First-principles data

At the r²SCAN level, CuNi3Sc2 [P6_3/mmc] shows an abs. cross section per particle volume (small sphere in water, 400–700 nm) of 16 μm²/μm³ and an abs. cross section per particle volume (small sphere in water, 700–1350 nm) of 3.8 μm²/μm³.